{"formula": "monoclinic sodium thallium indium iodide Na₂TlInI₄", "sg": "P2/m", "xc": "HSE06 hybrid DFT", "computed E_g^dir [eV]": 3.099}